{"compound": "organosilicate glass (SiCOH) with CH2 as a quarter of its bridges (modelled as Si32C16O48H32)", "system": "reaction Si-O + HCl → Si-Cl + H-O of one molecule with one Si-O bond, at one 1.63 Å bond picked for a low transition state, with the attacked Si bonded to 2 O and 2 C, and the leaving O to 2 Si at an angle of 134° to the bond", "method": "rev-vdW-DF2 on r2SCAN+rVV10 geometries", "remark": "the same calculation in r2SCAN+rVV10 missed its lab check on reaction energies; the glass is a bond-switching model; the attacked bond doesn't fully break", "product-state energy with the free molecule plus empty glass as the zero of energy (negative = more stable) [eV]": 0.65}
{"compound": "the reaction CH2CC* → CHCC* + H* on Mo(321)", "method": "rev-vdW-DF2", "remark": "not checked against measurements", "reaction energy for separately adsorbed reactants and products [eV]": -0.56}
{"compound": "reaction Si2H6* → 2 SiH3* on Si-terminated CoSi2(111) precovered with 16.1 Si per nm²", "system": "in-plane cell area 1.12 nm²", "method": "rev-vdW-DF2", "remark": "not checked against measurements", "reaction energy for separately adsorbed reactants and products [eV]": -1.18}
{"compound": "Si(111), with one Cl on each top Si atom", "system": "etch step (*Si)2SiCl2 + F2(g) → (*Si)SiCl2F + *SiF (F2 breaking the Si-Si back bond; once the site has reacted with 1 Cl2), 1.15 nm² cell", "method": "RPBE//r2SCAN+rVV10", "remark": "not checked against measurements; an adsorbed atom starts beneath the surface; includes the strain of a crowded layer; other bonds change too", "reaction energy from the separated reactants to the product [eV]": -6.69}